{"compound": "ZnO", "space_group": "P63mc", "system": "Zn-site vacancy at the screw-type threading dislocation with Burgers vector c, Burgers vector [0001], line along [0001], lowest core structure found, one defect per 10.4 Å of line", "method": "HSE06 on r2SCAN geometries", "remark": "not checked against measurements", "most stable charge state (at the core, Fermi level at mid-gap) [e]": 0.00, "most stable charge state (in the bulk, Fermi level at mid-gap) [e]": -2, "transition level above the bulk valence band (+2/+1, at the core) [eV]": 0.88, "transition level above the bulk valence band (+1/0, at the core) [eV]": 1.13, "transition level above the bulk valence band (0/-2, at the core) [eV]": 2.17, "transition level above the bulk valence band (0/-1, in the bulk) [eV]": 0.66}
{"compound": "Ge", "space_group": "Fd-3m", "system": "Ge-site Bi at a perfect (undissociated) screw dislocation, Burgers vector 1/2⟨110⟩, line along ⟨110⟩, core structure: glide set, reconstructed with a double period, one defect per 16.1 Å of line", "method": "HSE06 on r2SCAN geometries", "remark": "not checked against measurements; an electronic state is unsure", "most stable charge state (at the core, Fermi level 48% of the way up the gap) [e]": 0.00, "most stable charge state (in the bulk, Fermi level 48% of the way up the gap) [e]": 1, "transition level above the bulk valence band (+1/0, at the core) [eV]": 0.36}
{"compound": "AlAs", "space_group": "F-43m", "system": "Al-site Fe at the 90° As-core Shockley partial, Burgers vector 1/6⟨112⟩, line along ⟨110⟩, glide plane (111), core structure: glide set, with the double-period reconstruction, one defect per 16.1 Å of line", "method": "HSE06 on r2SCAN geometries", "remark": "not checked against measurements", "most stable charge state (at the core, Fermi level at mid-gap) [e]": -1, "most stable charge state (in the bulk, Fermi level at mid-gap) [e]": -1, "transition level above the bulk valence band (0/-1, in the bulk) [eV]": 0.82}
{"compound": "additional magnesium atom in the amorphous WO3 matrix", "system": "Fermi level at mid-gap", "method": "r2SCAN", "remark": "not checked against measurements; a learned potential made the glass", "most stable charge state [e]": 2}
{"compound": "added Y atom in a-Si:H (H content 10 at.%)", "system": "Fermi level at mid-gap", "method": "r2SCAN+rVV10 on r2SCAN geometries", "remark": "not checked against measurements; a learned potential made the glass", "most stable charge state [e]": 1}
{"compound": "an extra K atom in amorphous SnO2", "system": "Fermi level at mid-gap", "method": "DD-PBE0 on r2SCAN geometries", "remark": "not checked against measurements; a learned potential made the glass", "most stable charge state [e]": 1}
{"compound": "an extra Rh atom in amorphous Hf2Si2O5N2", "system": "Fermi level at mid-gap", "method": "r2SCAN+rVV10 on r2SCAN geometries", "remark": "not checked against measurements; a learned potential made the glass", "most stable charge state [e]": 0.00}
{"compound": "extra Ge atom in organosilicate glass (SiCOH) with one methyl group to each Si", "system": "Fermi level at mid-gap", "method": "r2SCAN", "remark": "not checked against measurements; the glass is a bond-switching model; no lower charge was tried", "most stable charge state [e]": 0.00}
{"compound": "an extra Rh atom in borophosphosilicate glass with three B and two P to 14 Si", "system": "Fermi level at mid-gap", "method": "PBEsol on r2SCAN geometries", "remark": "not checked against measurements; the glass is a bond-switching model", "most stable charge state [e]": 0.00}
{"compound": "AlN", "space_group": "P63mc", "system": "Fe on Al's site at the perfect basal screw dislocation, Burgers vector 1/3⟨11-20⟩, line along ⟨11-20⟩, core structure: shuffle set, in the middle of a six-membered ring, one defect per 12.4 Å of line", "method": "HSE06 on r2SCAN geometries", "remark": "not checked against measurements", "most stable charge state (at the core, Fermi level at mid-gap) [e]": -1, "most stable charge state (in the bulk, Fermi level at mid-gap) [e]": 0.00, "transition level above the bulk valence band (+1/0, at the core) [eV]": 0.90, "transition level above the bulk valence band (0/-1, at the core) [eV]": 2.64, "transition level above the bulk valence band (-1/-2, at the core) [eV]": 5.19, "transition level above the bulk valence band (+1/0, in the bulk) [eV]": 0.42}
{"compound": "an extra Zn atom in amorphous Nb2O5", "system": "Fermi level at mid-gap", "method": "HSE06 on r2SCAN geometries", "remark": "not checked against measurements; a learned potential made the glass", "most stable charge state [e]": 2}
{"compound": "BAs", "space_group": "F-43m", "system": "B-site Fe at the 30° As-core Shockley partial, Burgers vector 1/6⟨112⟩, line along ⟨110⟩, glide plane (111), core structure: glide set, with its core atoms paired along the line, one defect per 13.5 Å of line", "method": "HSE06 on r2SCAN geometries", "remark": "not checked against measurements", "most stable charge state (at the core, Fermi level at mid-gap) [e]": -2, "most stable charge state (in the bulk, Fermi level at mid-gap) [e]": -1, "transition level above the bulk valence band (0/-1, in the bulk) [eV]": 0.58}
{"compound": "Si", "space_group": "Fd-3m", "system": "interstitial K at the Frank partial of vacancy type, Burgers vector 1/3⟨111⟩, line along ⟨110⟩, fault plane (111), core structure: 5/7 ring, with every atom fourfold, one defect per 15.4 Å of line", "method": "HSE06 on r2SCAN geometries", "remark": "not checked against measurements", "most stable charge state (at the core, Fermi level at mid-gap) [e]": 1, "most stable charge state (in the bulk, Fermi level at mid-gap) [e]": 1, "transition level above the bulk valence band (+1/-1, in the bulk) [eV]": 0.87}
{"compound": "an extra Zn atom in amorphous GeO2", "system": "Fermi level at mid-gap", "method": "DD-PBE0 on r2SCAN geometries", "remark": "not checked against measurements; a learned potential made the glass", "most stable charge state [e]": 2}
{"compound": "one additional Ir atom in an amorphous borosilicate network with four B atoms per 15 Si atoms", "system": "Fermi level at mid-gap", "method": "r2SCAN", "remark": "not checked against measurements; the glass is a bond-switching model", "most stable charge state [e]": 0.00}
{"compound": "BN", "space_group": "F-43m", "system": "H_i at the core of the undissociated screw dislocation, Burgers vector 1/2⟨110⟩, line along ⟨110⟩, lowest core structure found, one defect per 10.2 Å of line", "method": "HSE06 on r2SCAN geometries", "remark": "not checked against measurements", "most stable charge state (at the core, Fermi level at mid-gap) [e]": 1, "most stable charge state (in the bulk, Fermi level at mid-gap) [e]": 1, "transition level above the bulk valence band (+1/0, at the core) [eV]": 2.96, "transition level above the bulk valence band (0/-1, at the core) [eV]": 3.37, "transition level above the bulk valence band (+1/0, in the bulk) [eV]": 3.92, "transition level above the bulk valence band (0/-1, in the bulk) [eV]": 3.99}